DFT results

Calculations on the band of the antisymmetric C-H stretch of CH3 bonded to N (mixed with the symmetric C-H stretch of CH3 bonded to C; the lower in wavenumber of 2 such; one mode per cell) at the reacting site after the step O-H* + (O)2Hf(NEtMe)2* → (O)3Hf(NEtMe)* + HNEtMe (earlier: Hf(NEtMe)4 binds at O-H and loses NEtMe as HNEtMe, then the grafted group loses NEtMe as HNEtMe to another O-H) on amorphous SiO2 with 4.1 OH per nm² (1.5 nm² cell) with DFT (PBEsol) (remark: such values missed their lab check in r2SCAN+rVV10; one small patch, and a learned potential made the glass; the product may have lower forms) yield a harmonic frequency of 2954 cm-1.